DFT results

CrV(P2O7)2 in P1 was studied in Boltzmann equation in r2SCAN+U, where its proportion of κ_lat due to intermode phonon tunnelling at 600 K (Boltzmann transport, r²SCAN+U) equals 32.69 % and its mean fractional linewidth ⟨Γ/ω⟩ at T = 600 K from the r2SCAN+U phonon Boltzmann equation equals 3.61 %.